DFT results

Compound  System  Method  Remark  C_Q (e²qQ/h) of ¹¹⁵In [MHz]
a-In-Ga-O (cation ratio In:Ga = 2:1)  In atom (bonded to 6 O; 2.83 Å from the defect) at an O vacancy holding two H (charge +2; as one H on metal and a hydroxyl; the missing O was bonded to 1 In and 2 Ga; nearest metals Ga at 1.8 Å, Ga at 2.0 Å, In at 2.6 Å, In at 3.3 Å and In at 3.3 Å)  LAK on r2SCAN geometries  such values missed their lab check, which had only other elements; a learned potential made the glass; includes a lasting rearrangement of the glass  -185
amorphous In-Zn oxide (In:Zn = 5:1)  In atom (bonded to 5 O; 3.05 Å from the defect) at interstitial H (charge -1; as a hydroxyl; nearest metals In at 2.6 Å, In at 2.8 Å, In at 2.8 Å, In at 2.8 Å and In at 2.8 Å)  LAK on r2SCAN geometries  such values missed their lab check, which had only other elements; a learned potential made the glass; it may ionize in a larger cell; metals trap two of the electrons, and in HSE06 such forms are almost never as stable as charge +1; includes a lasting rearrangement of the glass  215
amorphous In-Zn oxide (In:Zn = 2:1)  In atom (bonded to 6 O; 3.74 Å from the defect) at two interstitial H from a split H2 (charge 0; as one H on metal and a hydroxyl; the metals nearest to either H are Zn at 1.6 Å, Zn at 2.4 Å, In at 2.5 Å, Zn at 2.6 Å and In at 2.7 Å)  HSE06 on r2SCAN geometries  such values missed their lab check, which had only other elements; a learned potential made the glass  156